First-principles data

Q: What does PBEsol at r²SCAN's lattice give for C on Si's site next to S on Si's site in diamond cubic Si in Fd-3m (charge 0, C3v symmetry)?
A: The mean distance from C to 3 Si neighbours (for the defect's C, 64-site cell, one k-point) is 1.875 Å and the mean distance from S to 3 Si neighbours (for the defect's S, 64-site cell, one k-point) is 2.320 Å.